Simulation summary

## CoNiGeSi (Pmc21)
LDA results
electronic DOS in a window of about ±0.2 eV centered on the Fermi energy: 0.334 states/eV per atom

## rock-salt TiN (Fm-3m)
PBE+rVV10L results
electronic DOS in a window of about ±0.2 eV centered on the Fermi energy: 0.425 states/eV per atom
Fermi-surface average of vF: 7.008 10⁵ m/s